Calculated properties

Compound  Space group  System  Method  Remark  Result
OsAl  Pm-3m  free-standing 1.48 nm thick (110) film, 7 atomic layers, 300 K, current along [001], by projection on atomic spheres  DFT-r2SCAN  -  fraction of the ballistic conductance carried by layer 1 from the top (Al/Os) 16.2 %; fraction of the ballistic conductance carried by layer 2 from the top (Al/Os) 14.8 %; fraction of the ballistic conductance carried by layer 3 from the top (Al/Os) 12.5 %; fraction of the ballistic conductance carried by layer 4 from the top (Al/Os) 12.9 %
NbAs  No. 109  freestanding 1.81 nm thick membrane with (112) surface orientation, made, 16 at. layers, dissimilar faces, top Nb-term., T = 300 K, I ∥ [1-10], atomic-sphere-projected  DFT-r2SCAN  magnetic here, unlike the bulk, perhaps spuriously; functionals differ widely on its moments; another spin state competes; the density wasn't fully converged  layer-resolved ballistic conductance fraction (layer 7 from the top, Nb plane) 6.6 %; layer-resolved ballistic conductance fraction (layer 8 from the top, As plane) 0.7 %; layer-resolved ballistic conductance fraction (layer 9 from the top, Nb plane) 6.0 %; layer-resolved ballistic conductance fraction (layer 10 from the top, As plane) 0.7 %; layer-resolved ballistic conductance fraction (layer 11 from the top, Nb plane) 7.3 %; layer-resolved ballistic conductance fraction (layer 12 from the top, As plane) 0.8 %
Os2Al3  I4/mmm  free-standing 1.88 nm thick (101) film, 31 atomic layers, both faces Al-terminated and cut 0.59 Å above the next Al layer, 300 K, current along [010], by projection on atomic spheres  DFT-r2SCAN  magnetic here, unlike the bulk, perhaps spuriously; functionals differ widely on its moments  layer-resolved ballistic conductance fraction (layer 13 from the top, Os plane) 6.7 %; layer-resolved ballistic conductance fraction (layer 14 from the top, Os plane) 7.3 %; layer-resolved ballistic conductance fraction (layer 15 from the top, Al plane) 0.8 %; layer-resolved ballistic conductance fraction (layer 16 from the top, Al plane) 0.3 %